Relaxed structures from a DFT study of Ge on Al's site at the threading mixed (a+c) dislocation in AlN (P63mc)

They can include metastable forms and reference structures, such as a clean host or a free molecule. Learned potentials proposed many of the starting structures, and made any amorphous part.

The defect in the dipole's cell (Al335GeN336, charge +1), relaxed in r2SCAN:
672
Lattice="18.421 -18.8895 1.8583 18.7425 18.8895 -2.6399 0 0 9.9566" pbc="T T T"
N 13.54 11.796 -1.68
N 22.889 11.659 -1.555
N 16.704 11.744 -1.467
Al 27.478 7.247 -1.421
N 19.827 11.699 -1.43
N 15.295 14.505 -1.355
Al 25.932 9.862 -1.28
N 21.55 14.378 -1.287
N 18.462 14.419 -1.249
Al 24.428 7.215 -1.087
Al 13.498 9.94 -1.139
Al 26.06 4.588 -1.049
Al 15.111 7.201 -0.994
Al 22.87 9.877 -1.007
Al 24.456 12.525 -1.029
N 20.38 17.098 -0.98
N 17.294 17.15 -0.966
Al 18.258 7.213 -0.883
Al 21.363 7.204 -0.913
Al 16.655 9.919 -0.938
Al 19.784 9.896 -0.894
Al 15.14 12.653 -0.925
Al 27.906 2.044 -0.753
Al 16.835 4.513 -0.795
Al 19.956 4.518 -0.767
Al 23.031 4.524 -0.842
Al 18.3 12.599 -0.795
Al 21.402 12.572 -0.829
Al 24.848 1.859 -0.667
Al 34.498 0.978 -0.64
Al 31.422 1.231 -0.649
Al 18.682 1.818 -0.575
Al 21.769 1.821 -0.597
Al 16.957 15.331 -0.6
Al 20.065 15.284 -0.58
Al 29.569 -0.469 -0.504
Al 23.584 -0.874 -0.374
Al 26.654 -0.789 -0.401
N 31.885 4.691 -0.333
Al 18.899 18.008 -0.277
Al 25.443 -3.562 -0.1
Al 9.44 0.451 -0.074
Al 33.415 3.702 -0.104
N 30.351 -4.283 0.007
N 7.096 4.417 -0.013
Al 28.619 -3.443 0.075
Al 6.55 0.777 0.052
Al 3.493 0.867 0.059
Al 27.187 -6.242 0.196
Al 13.179 -3.684 0.228
N 28.954 4.682 0.297
N 8.838 7.107 0.31
Al 5.431 3.538 0.387
N 10.376 4.273 0.484
N 27.427 7.265 0.459
N 10.41 9.93 0.474
Al 30.353 -6.125 0.565
N 8.714 -4.666 0.623
Al 8.621 3.433 0.603
N 25.891 9.888 0.605
Al 11.766 -6.373 0.699
Al 30.534 3.958 0.655
Al 7.197 6.209 0.705
N 11.966 7.12 0.663
N 7.168 -7.273 0.781
N 26.045 4.569 0.83
N 24.407 7.216 0.799
N 13.523 9.944 0.779
N 32.62 -1.589 0.93
Al 29.006 6.433 0.869
N 15.127 7.191 0.919
N 22.845 9.892 0.884
N 24.406 12.564 0.858
Al 10.253 -9.017 0.963
Al 10.27 -3.875 0.989
N 13.68 4.411 0.968
Al 10.364 6.124 1.049
N 18.268 7.207 1.02
N 21.362 7.201 0.982
Al 27.465 9.021 1.03
N 16.663 9.923 0.97
N 19.776 9.905 1.005
N 15.159 12.67 0.986
Al 32.241 -3.407 1.121
N 27.975 1.979 1.131
N 16.857 4.493 1.113
N 19.976 4.504 1.133
N 23.044 4.508 1.051
N 18.285 12.62 1.108
N 21.368 12.598 1.067
Al 8.741 -6.413 1.192
N 5.815 -4.574 1.157
N 31.455 1.33 1.247
N 24.888 1.826 1.234
Al 11.939 8.971 1.209
N 34.51 1.021 1.263
N 12.504 1.61 1.33
N 15.611 1.76 1.316
N 18.708 1.798 1.328
N 21.8 1.801 1.305
Al 25.973 6.358 1.301
N 20.014 15.32 1.32
N 16.917 15.357 1.305
N 29.54 -0.521 1.383
Al 27.611 3.77 1.38
Al 13.557 6.256 1.425
Al 24.403 8.992 1.364
Al 13.534 11.765 1.381
N 7.79 -1.968 1.492
N 20.53 -0.908 1.538
N 23.615 -0.895 1.527
N 26.668 -0.823 1.519
Al 12.163 3.437 1.544
Al 22.923 6.309 1.542
Al 15.08 9.016 1.469
Al 22.906 11.655 1.534
N 4.719 -1.835 1.599
N 11.32 -1.333 1.629
N 14.356 -0.998 1.634
N 17.444 -0.921 1.571
Al 34.26 -0.807 1.612
Al 24.611 3.641 1.643
Al 16.715 6.311 1.602
Al 19.837 6.311 1.636
Al 18.222 9.01 1.585
Al 21.329 8.991 1.551
Al 16.699 11.72 1.602
Al 19.828 11.686 1.649
N 18.849 18.05 1.622
N 22.322 -14.386 1.71
N 19.204 -14.34 1.723
Al 7.378 -3.749 1.72
N 22.345 -3.615 1.742
Al 15.323 3.58 1.721
Al 15.296 14.447 1.712
N 19.247 -3.616 1.757
N 25.464 -3.581 1.81
Al 31.306 -0.507 1.788
N 9.414 0.484 1.789
Al 18.452 3.612 1.779
Al 21.548 3.612 1.756
N 33.379 3.765 1.765
Al 18.449 14.39 1.825
Al 21.54 14.357 1.796
Al 18.84 -17.982 1.943
N 16.149 -14.274 1.875
N 20.932 -11.686 1.871
N 24.082 -11.732 1.934
N 22.552 -9.017 1.938
N 20.942 -6.317 1.879
N 24.069 -6.316 1.924
N 16.177 -3.637 1.862
N 6.558 0.818 1.941
Al 23.381 0.925 1.947
Al 26.502 1.045 1.891
N 17.833 -11.647 1.965
N 19.431 -8.993 1.957
N 17.844 -6.311 1.959
Al 4.387 -3.644 1.973
N 28.574 -3.4 1.967
Al 14.13 0.831 2.01
N 3.51 0.896 1.957
Al 17.201 0.895 1.993
Al 20.287 0.906 1.979
Al 29.68 1.622 1.992
Al 33.06 1.979 2.029
N 16.342 -8.982 2.122
N 25.699 -9.018 2.066
N 27.224 -6.239 2.109
N 13.154 -3.761 2.096
Al 17.284 17.116 2.11
Al 20.36 17.071 2.097
Al 20.731 -15.297 2.21
N 14.768 -11.608 2.229
N 14.779 -6.344 2.178
Al 19.02 -1.804 2.212
Al 22.102 -1.798 2.19
Al 25.174 -1.764 2.214
Ge 28.28 -1.591 2.199
Al 11.174 0.52 2.176
Al 17.663 -15.26 2.289
Al 15.949 -1.827 2.282
Al 9.485 -1.489 2.329
Al 6.339 -1.018 2.274
Al 3.237 -0.925 2.33
N 5.452 3.574 2.294
Al 19.373 -12.582 2.446
Al 22.474 -12.616 2.424
N 13.267 -8.974 2.436
Al 20.813 -4.507 2.381
Al 23.925 -4.497 2.409
Al 12.901 -1.97 2.391
N 30.381 3.645 2.417
Al 20.984 -9.903 2.511
Al 19.406 -7.201 2.524
Al 22.508 -7.211 2.499
N 30.418 -6.125 2.497
Al 17.741 -4.508 2.452
N 8.635 3.438 2.493
Al 16.318 -12.538 2.629
N 11.726 -11.593 2.649
Al 17.9 -9.88 2.612
Al 24.107 -9.927 2.56
Al 25.65 -7.19 2.609
N 11.715 -6.344 2.578
Al 14.719 -4.553 2.648
Al 27.079 -4.402 2.556
Al 8.192 1.593 2.648
N 7.225 6.229 2.614
Al 16.345 -7.205 2.686
Al 5.11 1.743 2.654
Al 2.03 1.801 2.656
N 28.958 6.352 2.749
Al 27.248 -9.943 2.76
N 10.203 -8.994 2.845
N 10.143 -3.661 2.76
Al 31.944 4.566 2.776
Al 14.84 -9.854 2.867
Al 28.801 -7.114 2.882
N 27.423 8.981 2.913
Al 13.3 -12.469 3.018
Al 13.296 -7.208 3
N 32.2 -3.437 3.005
Al 7.1 4.376 3.049
N 10.419 6.127 2.972
N 8.686 -6.361 3.071
Al 11.703 -4.554 3.094
N 11.974 8.963 3.126
Al 30.56 -4.358 3.171
N 27.518 3.67 3.25
N 25.926 6.314 3.187
Al 11.788 -9.847 3.25
N 13.584 6.243 3.335
N 24.368 8.97 3.252
N 13.549 11.787 3.296
Al 10.261 -7.245 3.439
N 12.143 3.449 3.436
Al 29.081 4.617 3.43
N 22.887 6.282 3.436
Al 8.808 7.089 3.37
N 15.095 9.018 3.379
N 21.311 8.983 3.447
N 22.889 11.659 3.423
N 34.22 -0.768 3.505
N 24.551 3.593 3.534
N 16.711 6.299 3.507
N 19.815 6.293 3.536
N 18.219 9.011 3.488
Al 10.381 9.91 3.535
N 16.707 11.742 3.51
N 19.828 11.698 3.548
N 7.279 -3.664 3.586
N 15.302 3.56 3.627
Al 10.421 4.296 3.569
Al 27.482 7.239 3.557
N 15.305 14.502 3.625
Al 8.833 -4.624 3.74
N 31.287 -0.54 3.653
N 18.42 3.586 3.683
N 21.504 3.578 3.655
Al 11.948 7.123 3.723
Al 25.933 9.859 3.698
N 18.464 14.419 3.73
N 21.551 14.378 3.691
N 18.855 -17.951 3.844
N 23.336 0.882 3.848
N 26.444 0.963 3.789
Al 13.502 9.934 3.843
Al 7.215 -7.252 3.879
N 4.319 -3.598 3.865
N 14.104 0.797 3.906
N 17.166 0.861 3.893
N 20.246 0.871 3.881
N 29.578 1.377 3.858
N 33.035 2.042 3.913
Al 26.062 4.587 3.931
Al 24.429 7.214 3.892
Al 24.457 12.524 3.949
Al 32.639 -1.655 4
Al 13.656 4.451 4.029
Al 15.112 7.2 3.985
Al 16.656 9.917 4.041
Al 22.871 9.876 3.971
N 20.381 17.098 3.999
N 17.296 17.152 4.013
N 20.745 -15.269 4.113
N 18.982 -1.838 4.111
N 22.072 -1.832 4.092
N 25.172 -1.791 4.11
N 28.255 -1.623 4.08
N 11.155 0.551 4.051
Al 23.032 4.524 4.137
Al 18.259 7.213 4.095
Al 21.364 7.204 4.065
Al 19.785 9.896 4.084
Al 21.403 12.572 4.15
Al 15.145 12.65 4.056
N 17.662 -15.23 4.185
N 15.91 -1.866 4.179
N 9.428 -1.384 4.232
N 6.28 -0.964 4.177
N 3.18 -0.879 4.231
Al 27.899 2.043 4.232
Al 16.835 4.513 4.184
Al 19.957 4.518 4.211
Al 18.301 12.599 4.184
N 19.369 -12.562 4.343
N 22.486 -12.592 4.327
Al 5.829 -4.595 4.255
N 17.701 -4.538 4.347
N 20.791 -4.529 4.282
N 23.928 -4.513 4.317
N 12.882 -2.026 4.271
Al 34.503 0.978 4.34
Al 24.847 1.86 4.313
N 20.979 -9.893 4.411
N 19.382 -7.209 4.42
N 22.503 -7.215 4.403
Al 31.445 1.227 4.355
Al 12.504 1.673 4.4
Al 15.592 1.79 4.391
Al 18.683 1.817 4.403
Al 21.77 1.821 4.382
Al 16.959 15.332 4.382
Al 20.066 15.284 4.399
N 16.294 -12.52 4.516
N 17.877 -9.876 4.505
N 24.119 -9.92 4.468
N 25.665 -7.198 4.522
N 14.659 -4.591 4.533
N 27.129 -4.427 4.474
Al 29.586 -0.445 4.488
N 8.14 1.656 4.539
Al 17.378 -17.042 4.571
N 16.301 -7.222 4.576
Al 7.738 -2.043 4.591
Al 17.425 -0.898 4.648
Al 20.505 -0.891 4.615
Al 23.583 -0.874 4.609
Al 26.638 -0.771 4.616
N 1.982 1.844 4.555
N 5.067 1.79 4.553
N 31.842 4.651 4.639
N 27.277 -9.95 4.677
Al 4.69 -1.867 4.676
Al 11.291 -1.214 4.725
Al 14.341 -0.956 4.71
Al 18.9 18.009 4.703
Al 19.243 -14.373 4.805
Al 22.344 -14.416 4.784
N 14.795 -9.875 4.754
N 28.837 -7.13 4.799
Al 19.232 -3.6 4.836
Al 22.325 -3.599 4.816
N 13.235 -12.534 4.897
Al 20.945 -11.699 4.949
N 13.239 -7.24 4.885
Al 16.174 -3.612 4.947
Al 25.454 -3.558 4.886
Al 9.44 0.451 4.905
Al 33.406 3.701 4.873
Al 16.206 -14.317 4.968
Al 24.076 -11.746 5.002
Al 19.44 -8.992 5.038
Al 22.544 -9.016 5.012
Al 17.848 -6.3 5.043
Al 20.932 -6.306 4.957
Al 24.049 -6.304 4.997
N 11.619 -4.636 4.963
N 30.405 -4.297 5.018
Al 6.55 0.778 5.03
Al 3.494 0.867 5.037
N 7.096 4.417 4.965
Al 17.866 -11.663 5.051
N 11.739 -9.884 5.132
Al 25.677 -9.024 5.133
Al 28.665 -3.501 5.136
Al 16.366 -8.985 5.212
Al 27.192 -6.246 5.178
Al 13.179 -3.685 5.207
Al 14.813 -11.645 5.326
N 10.204 -7.281 5.319
Al 14.799 -6.324 5.272
N 28.964 4.647 5.291
N 8.838 7.105 5.288
Al 5.43 3.538 5.365
N 27.43 7.255 5.435
Al 13.309 -8.988 5.531
N 10.376 4.272 5.462
N 10.409 9.923 5.452
Al 30.365 -6.156 5.565
N 8.715 -4.667 5.601
Al 8.62 3.433 5.581
N 11.967 7.119 5.641
N 25.892 9.884 5.583
Al 11.784 -11.628 5.75
Al 11.766 -6.374 5.677
Al 30.528 3.88 5.692
Al 7.196 6.208 5.683
N 7.169 -7.274 5.759
N 26.047 4.561 5.81
Al 29.007 6.411 5.846
N 24.409 7.213 5.778
N 13.522 9.945 5.759
N 24.407 12.562 5.836
Al 10.254 -9.02 5.943
N 32.631 -1.593 5.904
N 13.68 4.411 5.947
N 15.127 7.192 5.898
N 16.663 9.924 5.948
N 22.846 9.891 5.863
Al 10.27 -3.876 5.967
N 23.044 4.507 6.029
Al 10.363 6.123 6.028
N 18.268 7.207 5.999
N 21.363 7.201 5.961
Al 27.466 9.013 6.006
N 19.776 9.905 5.983
N 21.368 12.598 6.046
N 15.156 12.669 5.964
N 5.815 -4.574 6.136
Al 32.254 -3.413 6.111
N 27.947 1.955 6.109
N 16.857 4.493 6.091
N 19.976 4.504 6.111
N 18.283 12.62 6.086
Al 8.742 -6.414 6.17
N 34.504 1.028 6.244
N 31.449 1.351 6.239
N 24.882 1.823 6.213
Al 11.938 8.97 6.188
N 29.548 -0.53 6.347
N 12.504 1.609 6.308
N 15.61 1.76 6.295
N 18.708 1.798 6.306
N 21.798 1.8 6.283
Al 25.975 6.353 6.279
Al 24.404 8.99 6.342
N 20.011 15.32 6.299
N 16.908 15.356 6.285
Al 27.607 3.747 6.367
Al 13.557 6.255 6.403
Al 15.079 9.018 6.447
Al 13.525 11.775 6.361
N 17.328 -16.998 6.468
N 7.79 -1.969 6.471
N 17.444 -0.922 6.549
N 20.53 -0.91 6.516
N 23.611 -0.899 6.507
N 26.672 -0.833 6.5
Al 12.163 3.437 6.522
Al 22.924 6.308 6.52
Al 21.329 8.991 6.529
Al 22.906 11.655 6.512
N 4.719 -1.835 6.577
N 11.32 -1.333 6.608
N 14.355 -0.998 6.612
Al 34.262 -0.803 6.594
Al 24.61 3.636 6.622
Al 16.715 6.312 6.58
Al 19.838 6.311 6.614
Al 18.222 9.011 6.563
Al 16.696 11.722 6.58
Al 19.827 11.686 6.627
N 18.847 18.049 6.6
N 22.321 -14.387 6.688
N 19.202 -14.34 6.701
Al 7.378 -3.749 6.698
N 19.247 -3.617 6.735
N 22.348 -3.618 6.72
Al 15.323 3.58 6.699
Al 21.548 3.612 6.734
N 33.378 3.781 6.742
Al 15.273 14.449 6.686
N 20.93 -11.686 6.849
N 16.176 -3.638 6.84
N 25.478 -3.588 6.79
Al 31.312 -0.526 6.758
N 9.414 0.484 6.767
Al 18.451 3.611 6.757
Al 18.443 14.39 6.803
Al 21.538 14.356 6.774
Al 18.842 -17.981 6.922
N 16.142 -14.277 6.854
N 24.08 -11.733 6.912
N 17.83 -11.649 6.943
N 19.429 -8.994 6.935
N 22.55 -9.018 6.916
N 17.843 -6.313 6.937
N 20.942 -6.318 6.857
N 24.069 -6.318 6.902
N 6.558 0.818 6.92
N 3.51 0.896 6.936
Al 23.377 0.921 6.925
Al 26.483 1.008 6.875
Al 29.603 1.416 6.915
N 25.697 -9.022 7.043
Al 4.388 -3.644 6.952
N 28.655 -3.465 7.015
Al 14.13 0.831 6.989
Al 17.2 0.895 6.972
Al 20.285 0.905 6.958
Al 33.054 1.995 7.018
N 16.338 -8.987 7.101
N 27.22 -6.256 7.086
N 13.153 -3.762 7.074
Al 17.281 17.115 7.087
Al 20.358 17.071 7.075
Al 20.73 -15.297 7.189
N 14.757 -11.621 7.209
N 14.778 -6.346 7.156
Al 19.019 -1.805 7.19
Al 22.102 -1.8 7.17
Al 25.192 -1.76 7.184
Al 28.292 -1.621 7.196
Al 11.174 0.52 7.154
Al 17.66 -15.26 7.267
Al 15.949 -1.827 7.26
Al 9.485 -1.489 7.307
Al 6.339 -1.018 7.252
Al 3.237 -0.925 7.309
N 5.452 3.574 7.273
Al 19.372 -12.582 7.424
Al 22.473 -12.616 7.402
N 13.264 -8.978 7.414
Al 17.741 -4.51 7.431
Al 20.815 -4.508 7.359
Al 23.931 -4.497 7.387
Al 12.9 -1.971 7.37
Al 20.983 -9.903 7.49
Al 24.106 -9.929 7.539
Al 19.405 -7.202 7.502
Al 22.507 -7.212 7.477
N 30.41 -6.14 7.478
Al 27.102 -4.414 7.538
N 8.635 3.438 7.472
N 30.401 3.701 7.462
Al 16.315 -12.54 7.608
N 11.72 -11.602 7.627
Al 17.899 -9.882 7.59
Al 25.647 -7.195 7.589
N 11.715 -6.346 7.556
Al 14.719 -4.555 7.627
Al 8.192 1.593 7.626
Al 5.11 1.743 7.632
Al 2.029 1.801 7.635
N 7.225 6.229 7.592
Al 27.247 -9.946 7.739
Al 16.343 -7.207 7.664
N 10.143 -3.663 7.739
N 28.951 6.372 7.725
Al 14.836 -9.861 7.845
N 10.203 -8.998 7.823
Al 31.956 4.604 7.762
Al 28.798 -7.122 7.863
N 27.42 8.987 7.89
Al 13.286 -12.494 7.992
Al 13.295 -7.211 7.979
N 8.686 -6.363 8.049
N 32.173 -3.441 7.982
Al 7.1 4.376 8.027
N 10.419 6.128 7.95
Al 11.703 -4.556 8.073
Al 30.449 -4.314 8.08
N 11.972 8.964 8.105
Al 11.786 -9.855 8.229
N 27.515 3.67 8.231
N 25.925 6.316 8.166
N 24.367 8.971 8.23
N 13.584 6.243 8.314
Al 8.808 7.089 8.349
Al 10.261 -7.247 8.417
N 12.143 3.449 8.414
Al 29.069 4.637 8.393
N 22.886 6.282 8.415
N 15.093 9.021 8.358
N 21.31 8.984 8.425
N 34.215 -0.77 8.485
N 24.55 3.593 8.513
Al 10.421 4.296 8.547
N 16.71 6.3 8.485
N 19.814 6.294 8.514
N 18.218 9.012 8.466
Al 10.38 9.912 8.514
N 7.278 -3.665 8.564
N 31.284 -0.543 8.629
N 15.302 3.56 8.606
N 21.503 3.579 8.633
Al 8.832 -4.625 8.718
N 18.419 3.586 8.661
Al 11.948 7.125 8.701
N 18.854 -17.95 8.823
N 4.318 -3.599 8.843
N 23.335 0.882 8.827
N 26.443 0.961 8.778
N 29.554 1.34 8.804
Al 7.215 -7.254 8.856
N 14.104 0.797 8.884
N 17.166 0.862 8.871
N 20.246 0.871 8.859
N 33.03 2.046 8.897
Al 32.631 -1.66 8.978
N 11.155 0.552 9.029
Al 13.656 4.451 9.007
N 20.745 -15.269 9.091
N 18.982 -1.838 9.089
N 22.07 -1.832 9.071
N 25.167 -1.793 9.09
N 28.252 -1.667 9.09
N 17.663 -15.228 9.163
Al 5.829 -4.596 9.233
N 12.882 -2.025 9.249
N 15.91 -1.866 9.157
N 9.428 -1.384 9.21
N 6.28 -0.964 9.155
N 3.179 -0.879 9.209
N 19.37 -12.561 9.321
N 22.486 -12.592 9.305
N 17.701 -4.537 9.325
N 20.788 -4.529 9.26
N 23.919 -4.515 9.294
N 20.979 -9.894 9.39
N 24.119 -9.921 9.447
N 19.382 -7.209 9.398
N 22.501 -7.216 9.382
N 27.099 -4.441 9.447
Al 12.504 1.674 9.378
Al 15.592 1.79 9.369
Al 17.376 -17.04 9.55
N 16.298 -12.515 9.494
N 17.878 -9.874 9.483
N 25.66 -7.202 9.502
N 14.659 -4.589 9.511
N 8.14 1.656 9.517
N 1.981 1.844 9.533
N 5.067 1.79 9.531
N 16.302 -7.219 9.553
Al 7.738 -2.043 9.569
Al 17.424 -0.897 9.626
Al 20.504 -0.89 9.593
N 27.276 -9.951 9.656
N 14.799 -9.865 9.73
Al 4.69 -1.868 9.655
Al 11.291 -1.213 9.703
Al 14.341 -0.956 9.688
Al 19.244 -14.372 9.783
Al 22.345 -14.416 9.762
N 28.83 -7.131 9.781
Al 19.231 -3.599 9.814
Al 22.321 -3.6 9.793
Al 16.21 -14.311 9.946
N 13.244 -12.508 9.87
Al 20.946 -11.699 9.927
N 13.239 -7.237 9.863
Al 20.932 -6.306 9.935
N 11.619 -4.634 9.941
Al 16.174 -3.611 9.925
Al 17.869 -11.66 10.03
Al 24.076 -11.747 9.981
Al 19.441 -8.991 10.016
Al 22.544 -9.017 9.991
Al 17.848 -6.298 10.021
Al 24.047 -6.305 9.974
N 11.739 -9.877 10.111
Al 25.676 -9.025 10.111
Al 16.369 -8.981 10.189
Al 14.819 -11.633 10.3
N 10.203 -7.278 10.297
Al 14.8 -6.323 10.25
Al 13.311 -8.984 10.509
Al 11.784 -11.621 10.724
N 17.326 -16.998 11.446
